First-principles data

## Fe2CoPt in Amm2, +3% uniaxial strain along [001], other dimensions held
r²SCAN results
density of states within about 0.4 eV of the Fermi energy: 0.770 states/eV per atom
spin polarization ratio near the Fermi energy: -67.55 %
max. atomic spin moment ms: 3.219 μ_B

## AgMgN in P63/mmc
r²SCAN results
volume: 14.2 Å3/atom